Computed values

Within r2SCAN, Zr2Pd9Ge in P4/mmm is found to have an electrons per atom (filled shells, Zr 4d) of 2.8, a band centre from the Fermi level (filled shells, Zr 4d) of -3.52 eV, an electrons per atom (filled shells, Pd 4d) of 9.3, a band centre from the Fermi level (filled shells, Pd 4d) of -3.43 eV, an electrons per atom (filled shells, Ge 4s) of 1.5 and a band centre from the Fermi level (filled shells, Ge 4s) of -8.88 eV. Sr2BiInSe5 in Cmc21 was studied in r²SCAN+rVV10, where its energy of formation equals -1.4 eV/atom. Within r2SCAN, WCo2Pt in I-4m2 is found to have an electrons per atom (filled shells, W 5d) of 5.0, a band centre from the Fermi level (filled shells, W 5d) of -3.59 eV, an electrons per atom (filled shells, Co 3d) of 7.8, a band centre from the Fermi level (filled shells, Co 3d) of -2.54 eV, an electrons per atom (filled shells, Pt 5d) of 8.8 and a band centre from the Fermi level (filled shells, Pt 5d) of -4.88 eV. Within r2SCAN, InRuSbO6 in P42nm is found to have an electron density of states mass of 9.5 m_e, an effective density of conduction states at 300 K of 7.3e+20 per cm³, a distance to the next conduction band of its spin of 0.00 eV, a hole mass of 2.8 m_e, a hole density of states mass of 7.5 m_e and an effective density of valence states at 300 K of 5.2e+20 per cm³. Y3IrZn3 in C2/m was studied in r2SCAN, where its electrons per atom (filled shells, Y 4d) equals 2.3, its band centre from the Fermi level (filled shells, Y 4d) equals -1.90 eV, its electrons per atom (filled shells, Ir 5d) equals 8.3, its band centre from the Fermi level (filled shells, Ir 5d) equals -2.58 eV, its electrons per atom (filled shells, Zn 3d) equals 9.9 and its band centre from the Fermi level (filled shells, Zn 3d) equals -7.27 eV. KZnB3O6 in P-1 was studied in r2SCAN, where its distance to the next valence band equals 0.01 eV. Eu2CuS3 in Pnma was studied in HSE06, where its calculated gap of one spin equals 2.24 eV. RuBrCl5 in C2/c was studied in r²SCAN+rVV10, where its quadrupole coupling size (Br) equals 918 MHz and its highest NQR line (Br) equals 459 MHz.